DFT results

Within MACE-MPA-0 (machine-learned potential), ZrWN$_{2}$ (No. 166) is found to have a ΔH$_{f}$ of -0.85 eV atom⁻¹.
Within WC, CuMnSb (I-4m2) (remark: doubtful: it includes the strain energy of another functional's geometry) is found to have a ΔH$_{f}$ of 0.14 eV atom⁻¹.